First-principles data

compound & space group & system & functional & remark & maximum potential energy along the trajectory relative to the perfect crystal [eV] \\
\hline
GaAs (gallium monoarsenide) & F-43m, #216 & As PKA, 14.3 eV PKA bonded to 4 Ga, 144-atom supercell, 0 K, recoil along [0.75 0.4 1], 54° from the direction to a bonded neighbor, impact parameter 1.3 Å relative to the As atom 3.8 Å ahead, single trajectory & r²SCAN & not checked against measurements & 12.24 \\
AlN (aluminium nitride) & P63mc, #186 & N PKA, wurtzite-type, 192-atom supercell at 0 K, one trajectory, recoil atom 4-fold coordinated by Al, launched with 22.6 eV along [0.45 -1 0.55 0.56], 32° from head-on with a bonding partner, Al atom 1.6 Å along the launch line and 1.0 Å off it & RPBE on r2SCAN geometries & not checked against measurements & 18.14 \\
Al2O3 (aluminum(III) oxide) & - & O PKA, structure: corundum, PKA coordination: 4 Al, cell: 190 atoms, temperature: 0 K, recoil angle to [-1010]: ~3°, angle from head-on to a bonded neighbor: 48°, impact parameter: 0.1 Å (O atom 2.5 Å ahead), recoil energy: 22.6 eV, one trajectory & HSE06 on r2SCAN geometries & not checked against measurements & 17.71 \\
SiO2 (silicon(IV) oxide) & - & O PKA, α-quartz type, PKA coordinated by 2 Si, 180-atom supercell, 0 K, recoil direction [0.1 0.09 -0.19 1], 54° from the direction to a bonded neighbor, impact parameter 1.3 Å with the Si atom 1.0 Å ahead, PKA energy 15.7 eV, single trajectory & RPBE on r2SCAN geometries & not checked against measurements & 11.90 \\
Si (elemental silicon) & Fd-3m, #227 & Si PKA, single 27.1 eV recoil along [-0.04 -0.73 1] in a 144-atom cell at 0 K, 4-fold Si coordination, launched 35° from the vector to a bonded neighbour, initial line of flight passing 0.6 Å from the Si atom 3.8 Å ahead & PBEsol on r2SCAN geometries & not checked against measurements & 19.57 \\
MoS2 (moly disulfide) & - & Mo PKA, 2H polytype, bonded to 6 S, 150-atom cell at 0 K, at r2SCAN+rVV10's lattice, kicked about 3° off the line of one of its bonds, towards that neighbour, 3° from pointing at a bonded neighbour, 130° from the c axis, on a line that passes 0.1 Å from the S atom 2.4 Å ahead, one trajectory after a recoil of 17.2 eV & r²SCAN & not checked against measurements & 14.80 \\
HfO2 (hafnium(IV) oxide) & - & Hf PKA, monoclinic baddeleyite structure, axes a < b < c, β = 99°, bonded to 7 O, 192-atom cell at 0 K, kicked about 3° off [100], 33° from pointing at a bonded neighbour, on a line that passes 1.1 Å from the O atom 1.7 Å ahead, one trajectory after a recoil of 14.3 eV & HSE06 on r2SCAN geometries & not checked against measurements; may be off, as a trajectory didn't conserve energy well & 11.14 \\
Si3N4 (trisilicon tetranitride) & - & Si PKA, β-Si3N4 structure, supercell of 182 atoms at 0 K, struck atom bound to 4 N and launched with 74 eV at approx. 3° to [-1010], 55° from the vector to a bonded atom, N at forward distance 3.2 Å and lateral offset 0.9 Å, one simulation & r²SCAN & not checked against measurements & 55.09 \\